Simulation summary

Br1 F2 Fr3 [Immm, orthorhombic]; r2SCAN+rVV10; average atomic basin volume of francium from Bader analysis 42.0 Å^3; average atomic basin volume of bromine from Bader analysis 46.2 Å^3; average atomic basin volume of fluorine from Bader analysis 18.7 Å^3
F11 Fe6 O1 [Amm2, orthorhombic]; r2SCAN+U; m$_{h}$* (∥ a) 6.5 m_e
B8 Rh18 Zn11 [P4/mbm, tetragonal]; r2SCAN meta-GGA; ω$_{p}$ 3.44 eV; v$_{F}$,rms 4.60 ×10⁵ m/s; ρλ 20.1 ×10⁻¹⁶ Ω m²; minimum plasma frequency 1.87 eV; largest intraband plasma frequency 5.33 eV; resistivity scaling figure of merit ρλ for the best axis 8.56 ×10⁻¹⁶ Ω m²
Al1 Pd12 Sb3 [P4/mmm, tetragonal]; r2SCAN meta-GGA; reflectance at 450 nm 63 %; reflectance at 550 nm 65 %; reflectance at 633 nm 64 %; reflectance at 650 nm 64 %
C$_{13}$H$_{15}$Cl$_{2}$NO$_{2}$ [P$\bar{1}$, triclinic]; r2SCAN+rVV10; C 2p PDOS per atom integrated over occupied states 2.8; mean energy of the filled carbon 2p states measured from the valence band edge -5.09 eV; H 1s PDOS per atom integrated over occupied states 0.6; mean energy of the filled hydrogen 1s states measured from the valence band edge -6.36 eV; O 2p PDOS per atom integrated over occupied states 5.0; mean energy of the filled oxygen 2p states measured from the valence band edge -3.95 eV
Hf1 Mg1 [P4/nmm, tetragonal]; r2SCAN meta-GGA; bulk modulus K 65 GPa
sulvanite-type Cu$_{3}$VTe$_{4}$ [P$\bar{4}$3m, cubic]; r2SCAN+rVV10; Cu 3d PDOS per atom integrated over occupied states 9.7; mean energy of the filled copper 3d states measured from the valence band edge -2.84 eV; V 3d PDOS per atom integrated over occupied states 4.0; mean energy of the filled vanadium 3d states measured from the valence band edge -1.95 eV; Te 5s PDOS per atom integrated over occupied states 1.8; mean energy of the filled tellurium 5s states measured from the valence band edge -11.54 eV
As3 Na1 Pd4 [Imm2, orthorhombic]; r2SCAN meta-GGA; energy width ΔE of the hyperbolic window 0.00 eV; ⟨ε$_{2}$^inter⟩ (800–2500 nm) 35
CsInPo2 [I4/mcm]; r2SCAN+rVV10; average atomic basin volume of cesium from Bader analysis 36.5 Å^3; average atomic basin volume of indium from Bader analysis 26.0 Å^3; average atomic basin volume of polonium from Bader analysis 50.9 Å^3
S4 Sn1 Tl4 [P2$_{1}$/c, monoclinic]; r2SCAN+rVV10; energy above the ground-state hull 0.0 meV atom⁻¹; cohesive energy 3.30 eV/atom; volumetric mass density 6.96 g/cm³; DFT+SOC formation energy -0.435 eV/atom [experiment: density 6.91 g/cm³ (monoclinic, calculated from lattice parameters, X-ray)]
Al2 Ca5 Sb6 [Pbam, orthorhombic]; r2SCAN+rVV10 shifted to the HSE06 gap; calculated E$_{onset}$ − E$_{g}$ 0.44 eV; E$_{onset}$ (direct absorption, α = 10/μm) 1.97 eV; absorption coefficient at 589 nm from direct transitions 12 per μm; limiting efficiency of a 0.5-micrometre-thick solar cell based on the direct absorption spectrum 16.1 %
Han blue (BaCuSi$_{4}$O$_{10}$); r2SCAN meta-GGA; stiffness coefficient c$_{11}$ 168 GPa; stiffness coefficient c$_{12}$ 104 GPa; stiffness coefficient c$_{13}$ 63.0 GPa; stiffness coefficient c$_{33}$ 99.4 GPa; stiffness coefficient c$_{44}$ 20.5 GPa; stiffness coefficient c$_{66}$ 51.6 GPa
La6Al2CO [Fm-3m]; r2SCAN meta-GGA; lanthanum 5d density of states at the Fermi energy per eV per lanthanum atom 0.60; lanthanum 4f density of states at the Fermi energy per eV per lanthanum atom 0.058; aluminum 3p density of states at the Fermi energy per eV per aluminum atom 0.28; carbon 2p density of states at the Fermi energy per eV per carbon atom 0.045; oxygen 2p density of states at the Fermi energy per eV per oxygen atom 0.025
Bi2 Cr1 Ti6 [P$\bar{6}$2m, hexagonal]; r2SCAN meta-GGA; ρλ along the worst axis 43.6 ×10⁻¹⁶ Ω m²
Mn3TeO8 [Cmc21]; r2SCAN+U; bulk modulus K 122 GPa
Sc4FePd [C2/c]; r2SCAN meta-GGA; maximum spin moment within an atomic sphere 1.65 Bohr magnetons
Al4 La2 Pt3 Si2 [Cmmm, orthorhombic]; r2SCAN meta-GGA; formation energy per atom -1.08 eV/atom
Y2ZnAl2 [C2/m]; r2SCAN meta-GGA; slope of ln(magnetic moment) vs. ln(volume) 0.05; inverse volume compressibility 72.2 GPa
Mn(O2)2 [P2/m]; r2SCAN meta-GGA; local magnetic moment on Mn 3.08 Bohr magnetons
Ga1 Rh1 Y1 [Pnma, orthorhombic]; r2SCAN meta-GGA; bulk modulus K 118 GPa
Ce1 Co1 O3 [Cmcm, orthorhombic]; r2SCAN+U shifted to the HSE06 gap; calculated E$_{onset}$ − E$_{g}$ 0.05 eV; E$_{onset}$ (direct absorption, α = 10/μm) 2.55 eV; absorption coefficient at 589 nm from direct transitions 0.00 per μm; limiting efficiency of a 0.5-micrometre-thick solar cell based on the direct absorption spectrum 17.2 %
Ga1 Ir1 Pt1 Ti1 [I$\bar{4}$m2, tetragonal]; r2SCAN meta-GGA; formation energy per atom -0.89 eV/atom
Cl6 Li2 Rh1 [P2$_{1}$/c, monoclinic]; r2SCAN meta-GGA; NN Rh–Cl separation 2.29 Å; NN Li–Cl separation 2.46 Å
Mn1 O4 Sb1 [Pnc2, orthorhombic]; HSE06 hybrid DFT; calculated min. direct gap 1.78 eV; calculated band-gap energy (incl. SOC) 1.78 eV